DFT results

With r2SCAN with HSE06 band edges, we obtain for a vacant Sc site (VSc) in orthorhombic ScCuBaS3 [Cmcm] (defect formation energy minimized over growth conditions) a defect formation energy at the valence band maximum (q = +1) of 2.30 eV, a defect formation energy at the valence band maximum (q = 0) of 2.47 eV and a defect formation energy at the valence band maximum (q = -3) of 3.77 eV.